DFT results

Ag3Au2Mg2(100) slab [C2/m], 8.8 Å thin film
functional: DFT-PBEsol
D(E) averaged from about 0.2 eV below to about 0.2 eV above E_F: 0.311 states/eV per atom

Sc2MgO(11-20) slab [R3m], 6.4 Å thin film
functional: DFT-HSE06
D(E) averaged from about 0.2 eV below to about 0.2 eV above E_F: 0.609 states/eV per atom

Cu5Pd [Cmmm]
functional: EV93
D(E) averaged from about 0.2 eV below to about 0.2 eV above E_F: 0.304 states/eV per atom

Al2Ti2Hf, (100) slab, approximately 7 Å thick, indexed in the ordered unit cell, with Ga on the outermost Al sites
functional: DFT-HSE06
D(E) averaged from about 0.2 eV below to about 0.2 eV above E_F: 0.653 states/eV per atom